{"compound": "reduced-density amorphous InGaZnO4 (ρ = 4.75 g cm⁻³)", "system": "O atom (bonded to 2 Ga and 1 Zn; 3.04 Å from the defect) at an O vacancy (charge 0; the missing O was bonded to 1 In, 1 Ga and 1 Zn; nearest metals Ga at 1.5 Å, In at 1.9 Å, Zn at 2.2 Å, Ga at 3.3 Å and Ga at 3.4 Å)", "method": "LAK on r²SCAN geometries", "remark": "such values missed their lab check; a learned potential made the glass", "electric quadrupole coupling constant C_Q of the O-17 nucleus [MHz]": 5.02}
{"compound": "Si3N4/Si(111)", "system": "N atom (bonded to 3 Si at 1.80 to 1.88 Å; 1.0 Å into the amorphous Si3N4 from the interface) in a stack", "method": "HSE06 ΔSCF", "remark": "atoms' shifts narrowly missed their lab check; one small model of the interface", "nitrogen 1s binding energy minus its average over the interior of the amorphous Si3N4 layer [eV]": 0.03}